Simulation summary

YScTa$_2$Ir$_4$SbP$_3$ in Pm
functional: r²SCAN
mixing enthalpy with respect to Pm YScTa$_2$Ir$_4$Sb$_4$ and Pm YScTa$_2$Ir$_4$P$_4$: 23.56 meV per atom